Within LDA, a neutral Cu vacancy (7-fold site) in CaCu6Sb4 in P3 (33-atom cell) is found to have a N(E) within ~0.4 eV of EF of 0.372 states/eV per atom. Within r2SCAN, MoCoGa(110) in F4̄3m, #216 (11.8 Å thick) is found to have a mean nearest-neighbor separation of 2.360 Å, a slab thickness between the outermost nuclei of 9.981 Å and a minimum interatomic distance of 2.315 Å. TiVRuSn(110) in F4̄3m, #216 (8.9 Å thick) was studied in HSE12s, where its N(E) within ~0.2 eV of EF equals 0.142 states/eV per atom, its degree of spin polarisation around EF equals 95.92 % and its maximum local spin moment equals 2.752 μ_B. Within r2SCAN, a neutral Cs vacancy (next to 6 F) in Cs4HF3 in Pm-3m (32-atom cell) is found to have an avg. 1NN radial relaxation around the defect (+ outward, − inward) of 0.167 Å and a largest atomic shift in the host crystal of 0.167 Å. Within HSE06, a Sn-on-P substitution (Sn_P) in Sr₂CaP₂O₈ in R3̄m, #166 (1 out of 8) is found to have a theoretical largest eigenvalue gap in the neighborhood of the Fermi level of 5.670 eV, a theoretical gap between the highest occupied and lowest unoccupied levels of 0.631 eV, a total spin moment ms of the cell of 1 μ_B and a maximum local spin moment of 0.621 μ_B. A (010) film of ZrRuIn (about 12 Å thick ({001} on the underlying tetragonal axes), with Ga for the outermost In) was studied in HSE12s, where its N(E) within ~0.2 eV of EF equals 0.673 states/eV per atom. Within rVV10, a Ta-on-Hf substitution (Ta_Hf) (next to 3 Se and 3 Te) in Hf₃TiSe₄Te₄ in P3m1, #156 (1 out of 9) is found to have a N(E) within ~0.4 eV of EF of 0.424 states/eV per atom. A Cd-on-Co substitution (Cd_Co) in Y₂CoNiB₂N₂ in P4̄m2, #115 (1 out of 4) was studied in LDA, where its N(E) within ~0.4 eV of EF equals 0.371 states/eV per atom. Within r2SCAN-L, a Re-on-W substitution (Re_W) in delta-tungsten mononitride (1 out of 18) is found to have a N(E) within ~0.4 eV of EF of 0.433 states/eV per atom. An In-on-Ga substitution (In_Ga) (site 2 of 3) in Ga₂AlSb₃ in Pmm2, #25 (1 out of 8) was studied in N12, where its theoretical largest eigenvalue gap in the neighborhood of the Fermi level equals 0.288 eV and its theoretical gap between the highest occupied and lowest unoccupied levels equals 0.288 eV. Within PBEsol, Ti₇RhAl₄C₄ in C2/m, #12 (closely spaced impurity pair) is found to have a N(E) within ~0.4 eV of EF of 0.419 states/eV per atom and a binding energy Eb of the defect pair (negative for attraction) of -0.650 eV. Within PBEsol, a neutral Ga-site vacancy (V_Ga) in Nb₃GaC in Cmcm, #63 (30-atom cell, chemical potentials of the pure elements) is found to have an E_f of 3.31 eV. Cd₅ZnS₂Se₄(101̄0) in P31m, #157 (18.9 Å thick) was studied in r2SCAN-L, where its theoretical minimum direct energy gap equals 1.500 eV. Within PBEsol, Sr₂PdAg(110) in Fm3̄m, #225 (13.2 Å thick) is found to have a specific surface energy of 0.60 J/m^2. Experimentally, undoped GaAs0.25Sb0.75 (alloy, F-43m) has a band gap of 0.68 eV (polycrystal, 300 K, optical). Within HSE06, Sn substituting for As in Ga4AsSb3 in I-42m (1 in 4) is found to have a theoretical largest eigenvalue gap in the neighborhood of the Fermi level of 0.469 eV and a theoretical gap between the highest occupied and lowest unoccupied levels of 0.000 eV. A La-on-Y substitution (La_Y) in YNi₃Zn₂ in Cmmm, #65 (1 out of 6) was studied in HSE06, where its ΔE_sub equals 0.27 eV.